Computed values

## pristine Ru(0001), surface Ru atom (bonded to 9 Ru, and to S of the adsorbate; level with the adsorbate-free surface's top heavy atom; one of 2 alike) beside reacted BuSH (split into C4H9S (on Ru) and H (on Ru)), coverage 0.99 per nm²
r²SCAN+rVV10 results
remark: other products may be lower
shortest bond length Ru-Ru: 2.59 Å
longest bond length Ru-Ru: 2.80 Å
bond length Ru-S (to the adsorbate): 2.31 Å